First-principles data

Compound, Space group, System, Theory, "d(Cu–Cu) (most elongated Cu–Cu bond, tensile strain ε = 6.2%) [Å]", "d(Cu–Cu) (most elongated Cu–Cu bond, tensile strain ε = 7.5%) [Å]", "d(Cu–Cu) (most elongated Cu–Cu bond, tensile strain ε = 10%) [Å]"
Cu (copper), "Fm-3m, #225", "ordered alloy with Zr substituting for 1 of 16 Cu atoms, Cu15Zr, no net charge, symmetry Fmmm, stretched along [110], other stresses zero", r2SCAN meta-GGA, 2.719, 2.766, 2.853